Simulation summary

1. a Se vacancy with added F near the interface of amorphous HfO2 on monolayer WSe2, 1.6 Å into the monolayer WSe2 from interface 1: TASK (remark: one site in one model; a metastable level in HSE06; the same calculation in HSE06 missed its lab check) Fermi level at the +1/0 charge-state crossover, relative to the monolayer WSe2 VBM 0.88 eV